Simulation summary

formula & functional & remark & E(singlet) − E(triplet) [kJ/mol] \\
\hline
gaseous MoCpCl3 & ωB97M-V//ωB97X-D3(BJ) & the singlet is spin-contaminated, so the true gap may be twice this & 32.3 \\
gaseous Co((CH3)3CNH)(CO)3 & PW6B95-D3(BJ)//ωB97X-D3(BJ) & a ground state's spin is unsure & 20.3 \\